First-principles data

Cu3Zn (I4/mmm)
functional: LDA
N(E) within ~0.4 eV of EF: 0.269 states/eV per atom

Ba2PtNi (R3m), (11-20) facet, 8.6 Å thick
functional: HSE
calculated band-gap energy: 0.0 eV

Bi3InSb2Te9, neutral Va_Te (site 7 of 9) in a sheet, 30 atoms per supercell
functional: MS1
calculated largest energy gap near the Fermi level: 0.358 eV
calculated energy separation between the highest filled and lowest empty states: 0.358 eV

YScCS (R3m), (11-20) facet, 5.3 Å thick
functional: WC
remark: doubtful: it includes the strain energy of another functional's geometry
surface energy: 2.0 J m⁻²

MgYAl (P63/mmc), (10-10) facet, 8.7 Å thick
functional: SOGGA
N(E) within ~0.2 eV of EF: 1.007 states/eV per atom

Cu2TlAlS4 (I-4)
functional: GGA-PBEsol
remark: doubtful: the gap is so narrow that the bands may be crossed or inverted
calculated band-gap energy: 0.1 eV

MoSeTe, P_Te in a sheet, on 1 of 12 sublattice sites
functional: HSEsol
remark: doubtful
electron affinity χ: 4.8 eV

LaB2C (R-3m), neutral C-on-B antisite, 48-atom cell, from the pure elements
functional: r²SCAN
ΔEf: 0.7 eV

CdSnO3 (R3c), neutral F interstitial, 40-atom cell
functional: r2SCAN-L
total magnetization of the cell: 1 μ_B
largest atomic spin magnetic moment: 0.486 μ_B

Mg2IrCu3 (R-3m), neutral Mg_Ir, 24 atoms per supercell
functional: r²SCAN
N(E) within ~0.4 eV of EF: 0.356 states/eV per atom

Ni3Sn2 (C2/m), As_Sn (6-fold site), on 1 of 12 sublattice sites
functional: GGA-PBEsol
substitution energy E_sub: 0.3 eV

Sr3Cr2O8 (R-3m)
functional: GGA-PBEsol
N(E) within ~0.4 eV of EF: 0.382 states/eV per atom
spin polarization around the Fermi energy: 97.93 %
largest atomic spin magnetic moment: 0.765 μ_B

Ti3Nb2Ru5 (P4/mmm), (1 0 1) facet, 12.0 Å thick
functional: r²SCAN
avg. NN distance rNN: 2.576 Å
slab thickness d between the centres of the outermost atoms: 11.38 Å
minimum nearest-neighbour distance: 2.421 Å

Rb2PdBr4Cl2 (I4/mmm)
functional: GGA-PBEsol
elastic stiffness constant C33: 21.58 GPa
elastic stiffness constant C44: 8.86 GPa
polycrystalline Poisson's ratio ν (Hill average): 0.283
polycrystalline longitudinal sound velocity: 2.384 km s⁻¹
polycrystalline shear wave velocity: 1.311 km s⁻¹
elastic-constant Debye temperature TD: 141.3 K

Ca3SeC3 (P-6m2)
functional: MACE-MPA-0 (machine-learned potential)
ΔHf: -0.7 eV per atom

InSn2Te4 (I-42d)
functional: GGA-PBEsol
unit-cell edge length a: 10.46 Å
c: 8.493 Å
mass per unit volume: 6.160 g cm⁻³
avg. NN distance rNN: 2.907 Å
minimum nearest-neighbour distance: 2.868 Å

Ga3BN4 (P-43m)
functional: PBEsol+D3
ΔHf: -0.6 eV per atom

Sc2Pt5Zn (Pbam)
functional: r2SCAN+SOC
N(E) within ~0.4 eV of EF: 0.144 states/eV per atom

TiFeP (P-62m)
functional: PBEsol+DMFT
largest persistent d-electron local moment in the paramagnet: 0.398 μ_B
largest unscreened (instantaneous) d-shell local moment: 1.739 μ_B
quasiparticle mass renormalization: 1.391

Cs2TiBr5I (I4mm), (1 0 0) facet, 7.7 Å thick
functional: HSE
calculated direct band gap: 2.612 eV

Hf5ZrN6 (R32), neutral Va_Zr, 48-atom cell, chemical potentials of the pure elements
functional: r²SCAN
ΔEf: 3.6 eV

RaAs2O6 (P-31m)
functional: GGA-PBEsol
calculated band-gap energy: 3.3 eV

PdAgF4 (C2/m), (1 0 0) facet, 10.7 Å thick
functional: SOGGA
N(E) within ~0.2 eV of EF: 0.355 states/eV per atom

Na2TlAs (P21/m), (0 1 0) facet, 11.3 Å thick
functional: HSE
avg. NN distance rNN: 2.921 Å
slab thickness d between the centres of the outermost atoms: 9.446 Å
minimum nearest-neighbour distance: 2.812 Å

ZrNb2Mo2 (Cmcm), (0 0 1) facet, 4.7 Å thick
functional: BEEF-vdW
workfunction: 4.4 eV

KAu3Sn3 (Pmmn), (100) surface, 7.0 Å film
functional: vdW-DF-C09
remark: doubtful: it includes the strain energy of another functional's geometry
surface energy: 0.8 J m⁻²

Pb6HfO8 (Fm-3m)
functional: SevenNet-0 (machine-learned potential)
GH: 32.10 GPa
Young's modulus E in the Hill approximation: 84.93 GPa
elastic stiffness constant C11: 131.9 GPa
elastic stiffness constant C12: 54.06 GPa
elastic stiffness constant C44: 28.20 GPa
Γ-point frequency of the computational cell's topmost phonon branch: 532.6 cm^-1

Cd3Zn4Te7 (R3m)
functional: SevenNet-l3i5 (machine-learned potential)
bulk modulus: 39 GPa

LuScNiGa (I4/mmm)
functional: SevenNet-0 (machine-learned potential)
GH: 19.30 GPa
Young's modulus E in the Hill approximation: 53.47 GPa
Γ-point frequency of the computational cell's topmost phonon branch: 180.3 cm^-1
enthalpy of mixing ΔH_mix from the P4/mmm end members Sc2NiGa and Lu2NiGa: 4.393 meV atom⁻¹
polycrystalline Poisson's ratio ν (Hill average): 0.385
polycrystalline longitudinal sound velocity: 3.629 km s⁻¹

VO, film, in (11-20) orientation,, around 9 angstroms thick, outermost oxygen swapped out for sulfur
functional: rMS-RPBEl
remark: doubtful: the cells may be in different spin or electronic states, so their differences needn't come from the stated change
workfunction: 4.0 eV

Y2RuCo (Fm-3m), (110) surface, 14.1 Å film
functional: GGA-PBEsol
surface energy: 1.7 J m⁻²

Fr2WOCl5 (I4mm), (1 0 0) facet, 7.1 Å thick
functional: GGA-PBEsol
surface energy: 0.1 J m⁻²